Ge3Si (P-3m1, no. 164) | PET-MAD-S 1.6 (machine-learned potential) | mean atomic volume: 22 Å³/atom